compound & space group & system & theory & remark & result \\
\hline
Dy2O3 & Ia-3 & Ba on Dy's site, on the 8a site with 6 O neighbours at a mean 2.28 Å & DD-RSH-CAM & - & Ba–O nearest-neighbour bond length for charge +1 2.52 Å; Ba dopant offset from the lattice site at q = +1 0.14 Å; Ba–O nearest-neighbour bond length for charge -1 2.53 Å; Ba dopant offset from the lattice site at q = -1 0.01 Å \\
cubic scandium oxide & Ia3̄, No. 206 & substitutional barium on the scandium site, at the 8a Wyckoff position with 6 O nearest neighbours, average distance 2.12 Å & DD-RSH-CAM & - & Ba–O nearest-neighbour bond length for charge +3 2.44 Å; Ba dopant offset from the lattice site at q = +3 0.20 Å; Ba–O nearest-neighbour bond length for charge +1 2.45 Å; Ba dopant offset from the lattice site at q = +1 0.41 Å; Ba–O nearest-neighbour bond length for charge -1 2.44 Å; Ba dopant offset from the lattice site at q = -1 0.41 Å \\
wurtzite beryllium oxide & P6₃mc, No. 186 & substitutional barium on the beryllium site & DD-RSH-CAM & this charge state isn't settled & Ba–O nearest-neighbour bond length for charge -2 2.25 Å; Ba dopant offset from the lattice site at q = -2 0.03 Å; Ba–O nearest-neighbour bond length for charge -4 2.26 Å; Ba dopant offset from the lattice site at q = -4 0.04 Å \\